Computed values

According to DFT (r2SCAN), Sm₃BeCrS₇ [P6₃] has a m_e* of 3.40 m_e. According to DFT (r2SCAN), KRu(PO₄)₂ [P1̄] has a magnetic moment per atom of 0.00 Bohr magnetons per atom. According to r2SCAN+rVV10, Cr₂GeVTe₆ [R3] has a number of electrons in occupied 3d states per Cr atom of 4.9, an occupied Cr 3d band center relative to the Fermi level of -2.27 eV, a number of electrons in occupied 4s states per Ge atom of 1.7, an occupied Ge 4s band center relative to the Fermi level of -7.72 eV, a number of electrons in occupied 4p states per Ge atom of 2.3 and a number of electrons in occupied 3d states per V atom of 3.8. According to DFT (r2SCAN), Mg₃Mn₂Ga [Fd3̄m] has an average net Bader charge per Mg atom of 1.32 e, an average net Bader charge per Mn atom of -1.31 e and an average net Bader charge per Ga atom of -1.34 e.